Calculated properties

HSE06 hybrid DFT gives the (110) surface of TiVO4 in Pmma (4.0 Å film) (remark: doubtful) an electron affinity χ of 4.21 eV.